We ran DFT (PBEsol) on an ordered alloy with manganese at a site fraction x = 1/8 on the indium sublattice of InP (F-43m) (charge-neutral In7MnP8 cell with F-43m symmetry) and found that its mean lattice parameter ⟨a⟩ (host-cell basis) is 5.812 Å.

We ran RPBE on an ordered alloy with iridium at a site fraction x = 1/16 on the tungsten sublattice of W (Im-3m) (uncharged W15Ir ordered cell, symmetry Pm-3m) and found that its mean lattice parameter ⟨a⟩ (host-cell basis) is 3.191 Å.